Calculated properties

Compound	Symmetry	Case	Theory	Remark	Result	lab value
cubic CaAl3	No. 225	-	r2SCAN	-	cell volume per atom 20 Å³ per atom	-
cubic SrO2	No. 205	-	PBEsol	-	E_f -1.9 eV atom⁻¹	SrO2 (I4/mmm): formation enthalpy = -2.22 eV/atom (298 K)
NiAs-type AlAs	No. 194	+2% uniaxial strain along [0001], other dimensions held	r2SCAN	-	density of states within about 0.2 eV of the Fermi energy 0.190 states/eV per atom; mean carrier speed at the Fermi energy 6.385 10⁵ m/s; elastic strain energy 3.513 meV/atom; uniaxial normal stress (compression negative) 2.923 GPa	-
rhombohedral K2PbGeBr6	No. 146	at 6 GPa	PET-MAD-S 1.6 (machine-learned potential)	-	lowest zone-center optical phonon frequency (negative if imaginary) 33.31 1/cm	-
rhombohedral TaNbCo3Cu	No. 160	-	r2SCAN	without LO-TO splitting	ω_max(Γ) 388 1/cm	-
orthorhombic Au6CdAg	No. 65	-	PBEsol	without LO-TO splitting	ω_max(Γ) 160 1/cm	-
tetragonal PdCuAl2	No. 123	-	PBEsol	-	cell volume per atom 14 Å³ per atom	-
MAX-phase Ti2GaN	-	-	PET-OMAD-S (machine-learned potential)	-	E_f -1.4 eV atom⁻¹	-
orthorhombic Pt2CuZn	No. 25	-	PBEsol	-	lowest zone-center optical phonon frequency (negative if imaginary) 84.50 1/cm; electron-phonon coupling parameter 0.178; electronic mean free path at T = 300 K 18.47 nm	-
CoV	Pm-3m	-	LDA	-	net spin moment 0.8 μB/atom	-
tetragonal LiScO2	No. 122	-	r2SCAN	-	electron effective mass m* 1.02 m0	-
rhombohedral Ag2HfI6	No. 148	-	PBEsol	doubtful: it includes the strain energy of another functional's geometry	E_f -0.8 eV atom⁻¹	-